Calculated properties

* SrCa2SnS4 (Cm): DFT-r2SCAN energy of formation -1.94 eV/atom
* lithium zirconium nitride (R-3m): DFT-r2SCAN energy of formation -0.95 eV/atom